Task: estimate the r²SCAN on r²SCAN+rVV10 geometries result for a C atom (in C5HF6O2; bonded to O and 2 C, and to O of the surface) of reacted hexafluoroacetylacetone (enol) (split into C5HF6O2 (on Ga and O) and H (on O)) on pristine (010) facet of β-phase Ga2O3 (coverage 0.73 × 10¹⁴ cm⁻²) (remark: the surface is metastable, as it has a lower form; other products may be lower).
Answer: ground-state QTAIM charge of C 1.18 e, final-state Bader charge of C, including the core-hole charge 0.09 e and adsorbate's uptake of Bader electrons in response to core ionisation (overstates the charge transfer) 0.61

Task: estimate the r²SCAN on r²SCAN+rVV10 geometries result for a C atom (in CH3; bonded to 3 H, and to Ir of the surface) of the adsorbed product of the step InMe3 → InMe2* + Me* on clean Ir(111) surface (coverage 0.98 × 10¹⁴ cm⁻²) (remark: the product may have lower forms).
Answer: ground-state QTAIM charge of C -0.23 e, final-state Bader charge of C, including the core-hole charge -1.09 e and adsorbate's uptake of Bader electrons in response to core ionisation (overstates the charge transfer) 0.74

Task: estimate the r²SCAN on r²SCAN+rVV10 geometries result for a C atom (in C8H10O2Ru; bonded to 3 C and Ru; one of 2 alike) of the adsorbed product of the step Ru(dmbd)(CO)3 → Ru(dmbd)(CO)2* + CO* (dmbd = 2,3-dimethylbutadiene) on clean TiN(100) surface (coverage 0.86 × 10¹⁴ cm⁻²) (remark: the product may have lower forms).
Answer: ground-state QTAIM charge of C -0.05 e and range (max − min) of C 1s shifts over like atoms in the initial-state approximation 0.09 eV

Q: What does r²SCAN on r²SCAN+rVV10 geometries give for a C atom (in C12H33HfN4; bonded to 2 H, N and C; C-N 1.46 Å, C-C 1.53 Å; one of 3 alike) of reacted Hf(NEtMe)4 (turned into C12H33HfN4 (with H from the slab, on O)) on a-SiO2 (4.1 OH/nm²) (coverage 0.69 × 10¹⁴ cm⁻²) (remark: one small patch, and a learned potential made the glass; the surface is metastable, as it has a lower form; other products may be lower)?
A: The ground-state QTAIM charge of C is 0.34 e, the final-state Bader charge of C, including the core-hole charge is -0.73 e, the adsorbate's uptake of Bader electrons in response to core ionisation (overstates the charge transfer) is 0.07 and the range (max − min) of C 1s shifts over like atoms in the initial-state approximation is 0.18 eV.

Task: estimate the r²SCAN on r²SCAN+rVV10 geometries result for a C atom (in CF; bonded to F, and to O and Ga of the surface) of reacted CF2 (split into CF (on Ga and O) and F (on Ga and Zn)) on bare amorphous InGaZnO4 (coverage 0.86 per nm²) (remark: one small patch, and a learned potential made the glass; other products may be lower; less sure, as electrons probably drifted into a level that the hole pulls down).
Answer: final-state Bader charge of C, including the core-hole charge 0.56 e and adsorbate's uptake of Bader electrons in response to core ionisation (overstates the charge transfer) 1.38

Task: estimate the r²SCAN on r²SCAN+rVV10 geometries result for a C atom (bonded to 3 H and N; one of 3 alike) of gaseous (tert-butylimido)tris(ethylmethylamido)tantalum (Ta(NtBu)(NEtMe)3) (single molecule in vacuum).
Answer: ground-state QTAIM charge of C 0.36 e, final-state Bader charge of C, including the core-hole charge -0.73 e and range (max − min) of C 1s shifts over like atoms in the initial-state approximation 0.33 eV

Q: What does r²SCAN (VASP) give for C_Ga at the (111) intrinsic stacking fault in GaP (F-43m) (charge state +1)?
A: The Q_Bader(C), site nearest the fault plane is -1.0 e, the closest carbon–phosphorus contact at the position nearest the plane of the fault is 1.984 Å, the C off-site displacement (site nearest the fault plane) is 0.03 Å, the QTAIM charge of C at a site remote from the fault is -1.0 e, the smallest carbon–phosphorus separation well away from the fault is 1.990 Å and the distance of the C atom from its ideal site in the bulk-like region far from the fault is 0.00 Å.

Q: What does r²SCAN on r²SCAN+rVV10 geometries give for a C atom (in C2H6N; bonded to 3 H and N; one of 2 alike) of reacted Ta(NMe2)5 (split into C8H24N4Ta (on W) and C2H6N (on W)) on clean W(110) surface (coverage 0.88 × 10¹⁴ cm⁻²) (remark: other products may be lower)?
A: The ground-state QTAIM charge of C is 0.33 e, the final-state Bader charge of C, including the core-hole charge is -0.80 e, the adsorbate's uptake of Bader electrons in response to core ionisation (overstates the charge transfer) is 0.60 and the range (max − min) of C 1s shifts over like atoms in the initial-state approximation is 0.22 eV.

Task: estimate the r²SCAN on r²SCAN+rVV10 geometries result for a C atom (in C2H6N; bonded to 3 H and N; one of 2 alike) of reacted Hf(NMe2)4 (split into C6H18HfN3 (on Mo and O) and C2H6N (on Mo)) on Mo(110) surface with a 1/2 ML (2×1) oxygen overlayer in threefold sites (coverage 0.89 × 10¹⁴ cm⁻²) (remark: other products may be lower).
Answer: ground-state QTAIM charge of C 0.32 e, final-state Bader charge of C, including the core-hole charge -0.77 e, adsorbate's uptake of Bader electrons in response to core ionisation (overstates the charge transfer) 0.50 and range (max − min) of C 1s shifts over like atoms in the initial-state approximation 0.16 eV

Task: estimate the DFT (r2SCAN) result for interstitial C (C_{i}) in TiSi (Pnma) (a further low-energy site, C surrounded by 4 Ti and 2 Si, offset 1.78 Å from the closest undisplaced Ti position).
Answer: C Bader charge -2.06 e and C Bader volume 11.8 Å³

Q: What does r²SCAN on r²SCAN+rVV10 geometries give for a C atom (bonded to H and 2 C, and to N of the surface; C-C 1.55 to 1.57 Å, C-surface N 1.49 Å) of intact adsorbed aniline on pristine (0001) facet of β-phase Si3N4 (coverage 0.67 × 10¹⁴ cm⁻²) (remark: the surface is metastable, as it has a lower form)?
A: The ground-state QTAIM charge of C is 0.41 e, the final-state Bader charge of C, including the core-hole charge is -0.63 e and the adsorbate's uptake of Bader electrons in response to core ionisation (overstates the charge transfer) is 0.74.

Q: What does r²SCAN on r²SCAN+rVV10 geometries give for a C atom (bonded to F and 2 C, and to Ru of the surface; C-F 1.41 Å, C-C 1.44 to 1.47 Å, C-surface Ru 2.14 Å) of intact adsorbed hexafluorobutadiene on clean Ru(0001) surface (coverage 0.99 × 10¹⁴ cm⁻²)?
A: The ground-state QTAIM charge of C is 0.39 e, the final-state Bader charge of C, including the core-hole charge is -0.54 e and the adsorbate's uptake of Bader electrons in response to core ionisation (overstates the charge transfer) is 0.92.

Task: estimate the r²SCAN on r²SCAN+rVV10 geometries result for a C atom (bonded to H, 2 C and Zr; one of 10 alike) of gaseous dichlorobis(cyclopentadienyl)zirconium (ZrCp2Cl2) (isolated molecule).
Answer: ground-state QTAIM charge of C -0.07 e, final-state Bader charge of C, including the core-hole charge -1.25 e and range (max − min) of C 1s shifts over like atoms in the initial-state approximation 0.25 eV

Q: What does r²SCAN on r²SCAN+rVV10 geometries give for a C atom (bonded to H and 2 C, and to Si of the surface) of intact adsorbed CoCp(CO)2 on clean (010) face of orthorhombic NiSi (Pnma, shortest axis b) (coverage 0.89 × 10¹⁴ cm⁻²) (remark: the thin slab distorts; the surface is metastable, as it has a lower form; partly dissociated, with a bond stretched by over 18%; a bond of the surface opens)?
A: The ground-state QTAIM charge of C is -0.58 e, the final-state Bader charge of C, including the core-hole charge is -1.29 e and the adsorbate's uptake of Bader electrons in response to core ionisation (overstates the charge transfer) is 0.72.

Task: estimate the DFT (r2SCAN) result for C on Si's site next to Cl on C's site in 4H-SiC (P63mc) (4H polytype, charge +1, on the C site with 4 Si at 1.88 to 1.90 Å and the Si site with 4 C at 1.88 to 1.89 Å).
Answer: Q_C (Bader, single atom at r = 1.3 Å from the defect centre) -0.31 e, mean Bader charge per atom for 3 C atoms lying 2.0 Å from the defect center -2.05 e, mean Bader charge per atom for 3 Si atoms lying 3.0 Å from the defect center 2.72 e, mean Bader charge per atom for 2 C atoms lying 3.4 Å from the defect center -2.73 e, mean Bader charge per atom for 3 Si atoms lying 3.5 Å from the defect center 2.74 e and mean Bader charge per atom for 3 C atoms lying 4.1 Å from the defect center -2.75 e

Task: estimate the r²SCAN on r²SCAN+rVV10 geometries result for a C atom (bonded to 3 H and C; one of 3 alike) of intact adsorbed NEt3 on a-HfO2 (6.7 OH/nm²) (coverage 0.84 × 10¹⁴ cm⁻²) (remark: one small patch, and a learned potential made the glass).
Answer: ground-state QTAIM charge of C -0.02 e, final-state Bader charge of C, including the core-hole charge -1.13 e, adsorbate's uptake of Bader electrons in response to core ionisation (overstates the charge transfer) 0.09 and range (max − min) of C 1s shifts over like atoms in the initial-state approximation 0.34 eV